First-principles data

Crystal, Space group, Case, Method, Result
CaLa₂Ir, "R3m, rhombohedral", -, vdW-DF3-opt1, DOS within ~0.4 eV of E_F 1.028 states/eV per atom
NbMo₄Pt₂Cu, "P4̄m2, tetragonal", "neutral Mo_Nb defect, supercell size: 32 atoms", DFT-r2SCAN, DOS within ~0.4 eV of E_F 0.705 states/eV per atom
orthorhombic lanthanum cuprate, -, "Cd_La defect, 1 in every 8 substituted", DFT-HSE06, DOS within ~0.4 eV of E_F 0.112 states/eV per atom
MgSn₂HgTe₄, "P2/m, monoclinic", -, DFT-HSE06, DOS within ~0.4 eV of E_F 0.234 states/eV per atom
Pd₃AuP₈, "R3̄, rhombohedral", -, r2SCAN+D3(BJ), DOS within ~0.4 eV of E_F 0.350 states/eV per atom
Mg₄Zn₃, "R3̄, rhombohedral", "Cu_Mg defect (next to 8 Mg and 6 Zn), 1 in every 16 substituted", r2SCAN+rVV10+SOC, DOS within ~0.4 eV of E_F 0.274 states/eV per atom
Sc₆Al₂N, "Fm3̄m, cubic", -, DFT-PBEsol, DOS within ~0.4 eV of E_F 0.805 states/eV per atom
TiIrAl3, Pm-3m, -, DFT-PBEsol, DOS within ~0.4 eV of E_F 0.861 states/eV per atom; DOS spin polarization near E_F 17.89 %; maximum spin magnetic moment on a single atom 0.272 Bohr magnetons
BaHf₃N₄, "P6₃/mmc, hexagonal", "Zr_Hf defect (site 2 of 2), 1 in every 18 substituted", r2SCAN+SOC, DOS within ~0.4 eV of E_F 0.257 states/eV per atom
Hf₂GaN, "P6₃/mmc, hexagonal", "neutral Gaᵢ defect, supercell size: 32 atoms", DFT-r2SCAN, DOS within ~0.4 eV of E_F 0.306 states/eV per atom
A15 V₃Au, -, "Lu_Au defect, 12.5% Lu substitution", r2SCAN+SOC, DOS within ~0.4 eV of E_F 1.278 states/eV per atom
AlB2-type titanium diboride, -, "P_B defect, 1 in every 16 substituted", DFT-PBEsol, DOS within ~0.4 eV of E_F 0.226 states/eV per atom
Sc₂RhGa₈, "Cmmm, orthorhombic", "Ta_Sc defect, 1 in every 6 substituted", BEEF-vdW, DOS within ~0.4 eV of E_F 0.340 states/eV per atom
LaRhGa₅, "P4/mmm, tetragonal", "Zn_Ga defect (12-fold site), 1 in every 20 substituted", DFT-HSE06, DOS within ~0.4 eV of E_F 0.262 states/eV per atom
Ir₇Co, "Fm3̄m, cubic", -, mTASK, DOS within ~0.4 eV of E_F 0.742 states/eV per atom; DOS spin polarization near E_F -10.65 %; maximum spin magnetic moment on a single atom 2.427 Bohr magnetons
Ba3Ti2MoO9, P-3m1, "neutral O vacancy (next to 1 Mo and 1 Ti), 30-atom cell", DFT-HSE06, DOS within ~0.4 eV of E_F 0.234 states/eV per atom
CoPt₆Ni₅, "P4/mmm, tetragonal", "neutral V_Pt defect (next to 2 Co, 6 Ni and 4 Pt), supercell size: 48 atoms", DFT-r2SCAN, DOS within ~0.4 eV of E_F 0.916 states/eV per atom; DOS spin polarization near E_F -58.29 %; total spin magnetic moment of the cell 35.35 Bohr magnetons; maximum spin magnetic moment on a single atom 2.270 Bohr magnetons
CuSbTe, "P2₁3, cubic", "Cl_Te defect, 1 in every 8 substituted", r2SCAN+SOC, DOS within ~0.4 eV of E_F 0.493 states/eV per atom
Ca₃Hf₂TaN₆, "C2/m, monoclinic", "Sn_Hf defect, 1 in every 6 substituted", DFT (LDA), DOS within ~0.4 eV of E_F 0.169 states/eV per atom
Hf₃Pd₃Zn₂, "P6₃/mcm, hexagonal", "In_Pd defect, 1 in every 12 substituted", r2SCAN+rVV10+SOC, DOS within ~0.4 eV of E_F 0.539 states/eV per atom
FeRhSe₂, "P4̄m2, tetragonal", "Te_Se defect, 25% Te substitution", HSE06+D3(BJ), DOS within ~0.4 eV of E_F 0.374 states/eV per atom
NbVMo₆, "P4/mmm, tetragonal", "Ti_Mo defect (site 2 of 3), 1 in every 24 substituted", DFT-r2SCAN, DOS within ~0.4 eV of E_F 0.565 states/eV per atom
MgZr₂In, "P4/mmm, tetragonal", -, r2SCAN+SOC, DOS within ~0.4 eV of E_F 0.779 states/eV per atom
Mg₂ScZn, "P4mm, tetragonal", "neutral Zn_Mg defect (12-fold site), supercell size: 32 atoms", MS-PBEl, DOS within ~0.4 eV of E_F 0.648 states/eV per atom